Simulation summary

When CsNa4Br5 [I4mm] is calculated with r2SCAN+rVV10, the density is 3.34 g/cm³, the energy above competing phases is 93 meV/atom and the cohesive energy is 3.03 eV/atom.
When HfPd₆Tl [P-6m2] is calculated with r2SCAN meta-GGA, the bulk modulus is 170 GPa.
When Li8Pd9Pb3 [R-3m] is calculated with r2SCAN meta-GGA, the density is 8.52 g/cm³, the cohesive energy is 3.28 eV/atom and the states at Fermi level is 0.28 per eV per atom.
When RbSn [P4₂/n] is calculated with r2SCAN meta-GGA, the formation energy is -0.4 eV per atom.
When Tl2ReCl6 [Fm-3m] is calculated with r2SCAN+rVV10, the magnetic moment is 0.0 μB per atom.
We ran r2SCAN, on the structure from HSE06, of the electrons alone, at long wavelengths on YCu3Se3 [R-3] and found that its refractive index in r2SCAN is 3.109 and its birefringence in r2SCAN is 0.179.
We ran HSEsol on MgZn₂BeTe₄ [Pm] and found that its calculated band gap is 2.5 eV.
When ordered Ga₀.₅Al₀.₅Te [Cm] (gap: HSE06, wavelength: 589, thickness: 500) is calculated with r2SCAN+rVV10 with independent particles and HSE06's gap, the electronic permittivity by independent particles is 8.06.
When NaScRhAs [F-43m] is calculated with r2SCAN+rVV10, the volume is 16 Å³ per atom.
We ran r2SCAN meta-GGA on NaPrCr2O6 [Cmmm] and found that its density is 5.64 g/cm³, its energy above competing phases is 98 meV/atom and its states at Fermi level is 0.29 per eV per atom.
When K₂AlF₅ [P4/mmm] is calculated with r2SCAN+rVV10, the density is 2.65 g/cm³, the energy above competing phases is 22 meV/atom and the cohesive energy is 4.81 eV/atom. In experiments on K2AlF5 (K2AlF5-3, orthorhombic Pbcn), the density is 2.97 g/cm³ (single crystal, 293 K, X-ray density, single-crystal X-ray diffraction).
We ran HSE06 hybrid DFT on LiSrF3 [R-3c] and found that its volume is 12 Å³ per atom.